DFT results

Task: estimate the r2SCAN+rVV10 result for a Cl atom (bonded to Zr, and to Ti of the surface; Cl-Zr 2.77 Å, Cl-surface Ti 2.64 Å; one of 2 alike) of intact adsorbed ZrCl4 on bare C54-TiSi2(001) (coverage 0.64 per nm²) (remark: the thin slab distorts; the surface is metastable, as it has a lower form; partly dissociated, with a bond stretched by over 18%).
Answer: Δz above the uppermost heavy atom of the adsorbate-free surface 2.4 Å